Computed values

formula & space group & system & functional & remark & result \\
\hline
cyclo-CCCH$_2$CH$_2$CH(O)CCH$_2$CH adsorption structure on Ir(100) & - & - & rev-vdW-DF2 & this method missed its lab check & formation energy (against H2O(g), CH4(g) and H2(g)) 6.46 eV \\
Ga dangling bond (backed by three N) with added SH near the interface of HfO2 on GaN(0001) & - & 0.7 Å deep in GaN, interface 1, Ga-face (0001) GaN/HfO$_2$ & hybrid DFT (HSE06) & one site in one model; a lower structure may be missing; the passivant also bonds to other atoms; its depth differs with its charge; this method missed its lab check & transition level above valence band of GaN (+2/0) 1.00 eV \\
hydrogen-passivated Si$_{0.5}$Ge$_{0.5}$(100)-2×1 surface with a single H bonded to every dimer atom & - & etch step (*GeH)(*Si)2SiH + F2(g) → (*GeH)(*Si)SiHF + *SiF (F2 breaking the Si-Si back bond), Si site with initial bond lengths Si–H 1.49 Å, Si–Si 2.35 and 2.36 Å, Si–Ge 2.46 Å, cleavage of the 2.36 Å bond, 1.22 nm² surface cell & r²SCAN+rVV10 & one random arrangement of the alloy & length of the new Si-F bond in the product (shorter of two) 1.60 Å; length of the new Si-F bond in the product (longer of two) 1.63 Å \\
an extra Ti atom in amorphous Al2O3 & - & mean over cells' lowest sites & HSE06 on r²SCAN geometries & not checked against measurements; a learned potential made the glass; charge or spin leaves the guest in some cells; an electronic state is unsure & transition level above valence band (+2/+1) 4.31 eV; transition level above valence band (+1/0) 4.71 eV \\
interstitial H near the interface of HfO2 on Ga-terminated GaAs(001) & - & 0.1 Å into the amorphous HfO2 from interface 2, the lower cation-terminated (001) face of GaAs against HfO2, bonded to 1 O at charge +1, bonded to 1 Ga + 1 Hf at charge -1 & HISS & one site in one model; one charge is only metastable; the H stays a proton, with its electrons on the stack's own atoms; the same calculation in HSE06 missed its lab check & transition level above valence band of GaAs (+1/0) 1.72 eV \\
diamond cubic Si & Fd$\bar{3}$m & nearest-neighbor $\mathrm{S_{Si}}$–$\mathrm{Sb_{Si}}$ pair, q = +1, C3v & PBEsol at r²SCAN's lattice & - & mean distance from S to 3 Si neighbours (for the defect's S, 64-site cell, one k-point) 2.298 Å \\
α-Al$_2$O$_3$ & - & nearest-neighbor $\mathrm{Hf_{Al}}$–$\mathrm{Zn_{Al}}$ pair, charge +1, spin 1/2, about C1 symmetry, nucleus: O with 3 Al at 1.84 to 1.94 Å and 1 Zn at 1.91 Å, 3.08 Å from the atom with the most spin & hybrid DFT (HSE06) & HSE06, which gave the structure, may spread the hole too far & principal ¹⁷O hyperfine value (smallest in size) 5.84 MHz; principal ¹⁷O hyperfine value (middle in size) 5.89 MHz; principal ¹⁷O hyperfine value (largest in size) -24.7 MHz; core-polarization part of the isotropic ¹⁷O hyperfine coupling 8.29 MHz \\
Zn/Mo co-substituted wurtzite GaN with cation-site fractions of 37.5% Zn and 12.5% Mo & - & 0 GPa, one Ga$_{24}$Zn$_{18}$Mo$_6$N$_{48}$ quasirandom supercell, lowest of the unconstrained ferroelectric switching paths found, 48 formula units & DFT (LDA) & not checked against measurements; a structure has almost no gap, so the k-mesh may be too coarse; sensitive to the k-mesh or electronic state & switching barrier 81.3 meV per formula unit \\